BEEF-vdW on rescaled rev-vdW-DF2 geometries run on bromine incorporated at one Si lattice site 3.1 Å beneath the Si-terminated (111) surface of TiSi₂ (C54), indexed with a < b < c (remark: the same calculation in rev-vdW-DF2 missed its lab check on pure metals; the clean surface is partly reconstructed) finished: substitution energy (Br taken from gaseous HBr minus ½ H2, Si returned to solid Si) = 2.54 eV, segregation energy (from the like site 4.4 Å deep, negative if this site is favored) = -0.02 eV